DFT results

ZnEt2 adsorbed on bare tetragonal W2N(001), of the β-Mo2N type (coverage 0.68 per nm², reacted: split into Zn (on W) and 2 × C2H5 (on W), 2 Zn-C bonds opened) was studied in rev-vdW-DF2 (remark: the same calculation in r2SCAN+rVV10 missed its lab check; the surface is metastable, as it has a lower form; other products may be lower), where its reaction energy for chemisorption from the gas, with reaction at the surface (negative = exothermic) equals -3.15 eV.

Within HSE06-D3//r2SCAN+rVV10, aniline adsorbed on chlorinated α-Al2O3(0001), with 5.1 terminal Cl and 5.1 bridging OH per nm² (coverage 0.73 per nm², reacted: C6H8N (with H from the surface, unbound)) (remark: not checked against measurements; other products may be lower) is found to have a reaction energy for chemisorption from the gas, with reaction at the surface (negative = exothermic) of -1.77 eV.

H2O2 adsorbed at the bare (10-10) facet of GaN (coverage 1.01 per nm², reacted: split into O2H (on Ga) and H (on N), 1 O-H bond opened) was studied in HSE06-D3//r2SCAN+rVV10 (remark: not checked against measurements; other products may be lower), where its reaction energy for chemisorption from the gas, with reaction at the surface (negative = exothermic) equals -2.84 eV.

Within RPBE-D3//r2SCAN+rVV10, GaMe3 adsorbed on InP(100)-(2×2), ending in P dimers with one H each (coverage 0.72 per nm², reacted: split into GaC2H6 (on P) and CH3 (on P), 1 Ga-C bond opened) (remark: not checked against measurements; other products may be lower) is found to have a reaction energy for chemisorption from the gas, with reaction at the surface (negative = exothermic) of -1.78 eV.